Compound, System, Theory, Remark, Quadrupole coupling C_Q of ¹⁷O [MHz]
InGaZnO4 in a low-density amorphous state at 5.53 g/cm³, "O atom (bonded to 1 In and 2 Ga; 2.79 Å from the defect) at interstitial H (charge -1; as a hydroxyl; nearest metals Zn at 2.5 Å, Ga at 2.6 Å, In at 2.7 Å, Zn at 2.8 Å and Ga at 3.0 Å)", LAK on r2SCAN geometries, "such values missed their lab check; a learned potential made the glass; the structure isn't a minimum in HSE06; metals trap two of the electrons, and in HSE06 such forms are almost never as stable as charge +1; includes a lasting rearrangement of the glass", 6.31